DFT results

Compound; Case; Method; Remark; Result
(2,4-dimethylpentadienyl)(ethylcyclopentadienyl)ruthenium adsorbed on β-Si3N4(0001) with 6.0 F and 6.0 NH per nm²; 0.67 intact molecules per nm²; ωB97M-V//r2SCAN+rVV10; not checked against measurements; adsorption energy, defined as E(adsorbate/surface) − E(surface) − E(free adsorbate) -0.75 eV
gas-phase dissociative ionization e⁻ + SnMe2Cl2 → SnMeCl2⁺ + CH3 + 2 e⁻; -; CCSD(T)//ωB97X-D3(BJ); not checked against measurements; thermochemical threshold at 0 K 10.73 eV
Σ5 (210)[001] symmetric tilt grain boundary in fluorite CoSi2; -; DFT (PBEsol); "not checked against measurements; may include another fault beside the boundary; a lower structure may exist"; ideal work of separation 3.39 J m-2
pristine W(110); "bis(cyclopentadienyl)dimethylhafnium adsorbed on a full inhibitor layer of ethanol (bound by EtOH → C2H5O* + ½ H2; 6.7 per nm²), less one molecule per cell,, surface cell area 1.48 nm²"; transition-state theory on r2SCAN+rVV10; "not checked against measurements; the reference layer relaxed to a lower form; with estimated vibrations"; "activation energy of non-dissociative desorption at 250 °C (Arrhenius) 0.59 eV; lg(A/s⁻¹) for desorption of the undissociated molecule, T = 250 °C 17.8; log10 of the molecular desorption rate constant in s⁻¹ at 150 °C 10.8; log10 of the molecular desorption rate constant in s⁻¹ at 250 °C 12.1; log10 of the molecular desorption rate constant in s⁻¹ at 350 °C 13.0"